Computed values

Compound  Symmetry  Case  Theory  Density of states effective mass of holes calculated with the HSE06 hybrid functional [m_0]
monoclinic Ag2HgSiTe2Se2  C2, no. 5  -  HSE06 with spin-orbit coupling where it matters, at 300 K  0.49
orthorhombic ZnBeS2  Pmc2_1, no. 26  -  HSE06 with spin-orbit coupling where it matters, at 300 K  1.32
rhombohedral YInS2  R-3m, no. 166  -  HSE06 with spin-orbit coupling where it matters, at 300 K  0.35
tetragonal Cu2Ga2Si3P4S4  P-4, no. 81  carriers: holes  HSE06 with spin-orbit coupling where it matters, at 300 K  1.52